First-principles data

| Compound | Space group | System | Functional | Remark | Result |
|---|---|---|---|---|---|
| Cs₂SnBr₃I₃ | Fmm2 | shear strain of +1.5% between the [001] and [010] directions | DFT (PBEsol) | doubtful: the gap is so narrow that the bands may be inverted | conduction-band effective mass 0.23 m_e |
| Mo5Cr2 | Fmmm | +2% biaxial strain in the (001) plane | DFT (PBE) | - | density of states within about 0.2 eV of the Fermi energy 0.752 states/eV per atom |
| HfZrTi₂O₈ | C222 | uniaxial [001] strain of +1.6% | MACE-MPA-0 (machine-learned potential) | - | E_strain 1.547 meV per atom; uniaxial stress σ (positive in tension) 2.346 GPa |
| Ca₅Co₂Cd | I4/mcm | - | DFT (PBE) | - | atomic volume 28.1 Å3/atom |